Simulation summary

r²SCAN predicts that ScHf$_{2}$Zr$_{3}$ in P-62m, no. 189 has a reflectance (450 nm) of 57 %, a reflectance (550 nm) of 62 %, a reflectance (633 nm) of 58 % and a reflectance (650 nm) of 56 %. r²SCAN gives Ba3Au3Zn8 in C2/m a resistivity times mean free path along worst axis of 55.6 ×10⁻¹⁶ Ω m². r²SCAN+rVV10 predicts that FrNiPS$_{4}$ in I4/mcm, no. 140 has a volume of 31.2 Å³ per atom. r²SCAN gives Ca2EuSbO6 in Pc an electron mass (at 3° from c) of 29 m_e and an electron mass (along b) of 42 m_e. r²SCAN gives La$_{3}$Co$_{4}$Al$_{4}$ in I-43m, no. 217 (remark: With all its spins parallel, the crystal lies 27 meV per spin above this order in r2SCAN, which is far less than in the model. So its spins don't follow the model, and none of these values can be relied on) a mean spins with what they induce (Co) of 0.78 μB. r²SCAN+rVV10 gives Cu$_{2}$CdGeTeSe$_{3}$ in Cm, no. 8 a field gradient Vzz (Cu) of 0.87 ×10²¹ V/m², a field gradient's asymmetry (Cu) of 0.99, a quadrupole coupling size (Cu) of 4.64 MHz, a highest NQR line (Cu) of 2.67 MHz, a field gradient Vzz (Cd) of 3.55 ×10²¹ V/m² and a field gradient's asymmetry (Cd) of 0.02. r²SCAN predicts that Ba2Rh3PtSn4 in P-4m2 has a states at Fermi level with spin-orbit coupling of 0.71 per eV per atom. r²SCAN predicts that LaY2Mg3Ir2Pt in Amm2 has an interband ε2 (0.5 eV) of 65, an interband ε2 (0.75 eV) of 53, an interband ε2 (1 eV) of 42, an interband ε2 (1.25 eV) of 34, an interband ε2 (1.5 eV) of 26 and an interband ε2 (2 eV) of 20.